Density, by material and method

### Nb2CP MAX phase
| source | value | notes |
|---|---|---|
| r2SCAN | 6.96 g/cm³ | calculated |
| PBE | 6.94 g/cm³ | calculated |
| r2SCAN+rVV10 | 6.99 g/cm³ | calculated |
| PBEsol | 7.127 g/cm³ | calculated |
| expt. | 7.09 g/cm³ | theoretical density from lattice parameters |

### berlinite AlPO4 (P3121)
| source | value | notes |
|---|---|---|
| PBE | 2.452 g/cm³ | calculated |
| HSE06 | 2.51 g/cm³ | calculated |
| expt. | 2.618 g/cm³ | berlinite (α-quartz type), 298 K, X-ray diffraction |

### NaCl-type VO
| source | value | notes |
|---|---|---|
| PBEsol | 6.308 g/cm³ | calculated |
| LDA | 6.493 g/cm³ | calculated |
| expt. | 5.758 g/cm³ | - |
| expt. | 5.55 g/cm³ | rock salt, 298.15 K, highly defective lattice, about 15% below X-ray density, pyknometry |

### C14 ZrAl2
| source | value | notes |
|---|---|---|
| OFR2 | 4.62 g/cm³ | calculated |
| r2SCAN | 4.57 g/cm³ | calculated |
| revTPSS | 4.61 g/cm³ | calculated |
| PBE | 4.53 g/cm³ | calculated |
| PBEsol | 4.632 g/cm³ | calculated |
| expt. | 4.56 g/cm³ | C14, MgZn2 type Laves phase, calculated from X-ray cell |
| expt. | 4.561 g/cm³ | X-ray density |

### Yb2Fe17 (P63/mmc)
| source | value | notes |
|---|---|---|
| r2SCAN | 8.26 g/cm³ | calculated |
| expt. | 8.508 g/cm³ | Th2Ni17 type, X-ray density |
| expt. | 8.507 g/cm³ | Th2Ni17 type, X-ray density |

### CaC2-type KO2
| source | value | notes |
|---|---|---|
| r2SCAN | 2.39 g/cm³ | calculated |
| expt. | 2.14 g/cm³ | tetragonal, 298 K |
| expt. | 2.16 g/cm³ | tetragonal |

### K3Hg11 (Immm)
| source | value | notes |
|---|---|---|
| r2SCAN | 9.36 g/cm³ | calculated |
| expt. | 10.13 g/cm³ | α-La3Al11 type, X-ray density from lattice parameters |

### AlCl3 (C2/m)
| source | value | notes |
|---|---|---|
| r2SCAN+D4 | 2.47 g/cm³ | calculated |
| r2SCAN | 2.37 g/cm³ | calculated |
| r2SCAN+D3(BJ) | 2.496 g/cm³ | calculated |
| r2SCAN+rVV10 | 2.51 g/cm³ | calculated |
| PBE+D3(BJ) | 2.475 g/cm³ | calculated |
| expt. | 2.4 g/cm³ | 298 K |

### AlI3 (P21/c)
| source | value | notes |
|---|---|---|
| r2SCAN+D4 | 3.98 g/cm³ | calculated |
| r2SCAN+rVV10 | 4.13 g/cm³ | calculated |
| expt. | 3.98 g/cm³ | 288 to 298 K |
| expt. | 3.95 g/cm³ | - |
| expt. | 3.89 g/cm³ | 298 K |
| expt. | 4 g/cm³ | 298 K |

### ErAgSe2 (P212121)
| source | value | notes |
|---|---|---|
| r2SCAN+rVV10 | 7.54 g/cm³ | calculated |
| r2SCAN | 7.39 g/cm³ | calculated |
| expt. | 7.25 g/cm³ | orthorhombic, AgErSe2 type, direct density measurement |
| expt. | 7.32 g/cm³ | orthorhombic, AgErSe2 type, X-ray density |

### CaHCl (P4/nmm)
| source | value | notes |
|---|---|---|
| PBE | 2.338 g/cm³ | calculated |
| expt. | 2.45 g/cm³ | PbClF type, 298 K |

### NpH2 (Fm-3m)
| source | value | notes |
|---|---|---|
| r2SCAN | 10.4 g/cm³ | calculated |
| expt. | 10.41 g/cm³ | fluorite |

### Na2Mn(SeO4)2·2H2O (P21/c)
| source | value | notes |
|---|---|---|
| r2SCAN+U | 3.29 g/cm³ | calculated |
| expt. | 3.25 g/cm³ | pycnometry |
| expt. | 3.255 g/cm³ | X-ray density |

### P (Cmce)
| source | value | notes |
|---|---|---|
| PBE+D3(BJ) | 2.916 g/cm³ | calculated |
| expt. | 2.699 g/cm³ | black, orthorhombic |
| expt. | 2.69 g/cm³ | orthorhombic black |
| expt. | 2.7 g/cm³ | black phosphorus, approximate |

### tavorite LiFe(PO4)(OH)
| source | value | notes |
|---|---|---|
| r2SCAN+rVV10 | 3.36 g/cm³ | calculated |
| r2SCAN+U | 3.31 g/cm³ | calculated |
| r2SCAN | 3.32 g/cm³ | calculated |
| expt. | 3.3 g/cm³ | tavorite |
| expt. | 3.33 g/cm³ | tavorite, calculated from X-ray cell |
| expt. | 3.29 g/cm³ | tavorite, measured specific gravity |

### Fe3S (I-4)
| source | value | notes |
|---|---|---|
| r2SCAN | 6.75 g/cm³ | calculated |
| PBEsol | 7.786 g/cm³ | calculated |
| expt. | 7.05 g/cm³ | 298 K |
| expt. | 7.033 g/cm³ | Cr3P type, 298 K |